NaMnAsO4 [R-3] by r²SCAN+U → volumetric mass density 3.56 g cm⁻³
Cl6O2S2 [C2/m, monoclinic] by DFT-r2SCAN → volumetric mass density 1.77 g cm⁻³, decomposition energy (negative if stable) 10 meV/atom, cohesive energy 2.47 eV atom⁻¹
CuPTi2 [P21/m, monoclinic] by DFT-r2SCAN → volumetric mass density 5.55 g cm⁻³, cohesive energy 4.92 eV atom⁻¹, DOS at EF 0.771 per eV per atom
MnS2 [Fd-3m, cubic] by r²SCAN+rVV10 → volumetric mass density 3.63 g cm⁻³, decomposition energy (negative if stable) -53 meV/atom, cohesive energy 4.00 eV atom⁻¹, DOS at EF 0.04 per eV per atom; vs lab value: MnS2 (cubic, Pa-3): density = 3.462 g/cm³
Fe3Ge [I4/mmm, tetragonal] by DFT-r2SCAN → volumetric mass density 8.18 g cm⁻³, decomposition energy (negative if stable) 48 meV/atom, cohesive energy 4.50 eV atom⁻¹, DOS at EF 0.57 per eV per atom
AlB2-type B2W [P6/mmm, hexagonal] by DFT-PBE → volumetric mass density 12.83 g cm⁻³, decomposition energy (negative if stable) 262 meV/atom, cohesive energy 7.05 eV atom⁻¹, DOS at EF 0.46 per eV per atom; vs lab value: B2W (hexagonal): density = 12.75 g/cm³
MgScSi [P4/nmm, tetragonal] by DFT-r2SCAN → volumetric mass density 2.81 g cm⁻³, cohesive energy 3.92 eV atom⁻¹, DOS at EF 0.65 per eV per atom
double perovskite CaIrO6Sr2 by DFT-r2SCAN → volumetric mass density 6.07 g cm⁻³, cohesive energy 5.35 eV atom⁻¹